First-principles data

## cadmium selenide CdSe (space group R3m)
r²SCAN + spin-orbit coupling results
remark: The undoped crystal's own electrons and holes change the coefficient by 10 μV/K or more up to 10¹⁸ per cm³ at 900 K, and the second set's often at heavier doping and lower temperature too. Those values hang on the gap, and on giving electrons and holes the same relaxation time. r2SCAN usually makes a gap too narrow. HSE06 gives these bands a gap of 1.44 eV
undoped Seebeck coefficient with scattering by density of states (600 K): -830 μV/K
undoped Seebeck coefficient with scattering by density of states (900 K): -547 μV/K

## intermetallic IrSn2 (space group Fm-3m)
PBEsol + spin-orbit coupling results
superconducting gap: 0.089 meV
London penetration depth: 45 nm
coherence length: 1100 nm
Sommerfeld coefficient with phonon enhancement: 4.8 mJ/(K² mol of formula units)
states of both spins at Fermi level: 0.47 per eV per atom
plasma energy: 5.4 eV

## rubidium holmium sulfide RbHoS2 (space group R-3m)
r²SCAN+rVV10 and r²SCAN results
electron Frohlich coupling: 1.94
electron polaron binding: 69 meV
electron polaron mass: 0.78 m_e
hole Frohlich coupling: 2.32
hole polaron binding: 82 meV
hole polaron mass: 1.3 m_e

## calcium cobalt scandium oxide Ca3CoScO6 (space group R-3c), for T = 600 K
r²SCAN+U results
median free path (heat carriers): 8.4 nm
median speed (heat carriers): 4.2 km/s
median lifetime (heat carriers): 2.0 ps

## barium zinc platinum oxide Ba3ZnPtO6 (space group R-3c)
r2SCAN results
remark: without LO-TO splitting
highest zone-center phonon frequency: 597 cm-1

## CuC2N3 (space group Cmcm), electrons in the conduction band
r²SCAN + spin-orbit coupling results
highest power factor over relaxation time (300 K): 7.1 ×10¹⁰ W/(m K² s)
highest power factor over relaxation time (600 K): 24 ×10¹⁰ W/(m K² s)
highest power factor over relaxation time (900 K): 47 ×10¹⁰ W/(m K² s)

## intermetallic Rb2Hg7 (space group P-3m1)
r2SCAN results
highest phonon energy: 10 meV

## gallium aluminum sulfide GaAlS3 (space group Cmc21), for T = 300 K
r²SCAN+rVV10 results
lattice thermal conductivity within one 100 nm grain (a): 8.0 W/(m K)
lattice thermal conductivity within one 100 nm grain (b): 0.64 W/(m K)
lattice thermal conductivity within one 100 nm grain (c): 6.6 W/(m K)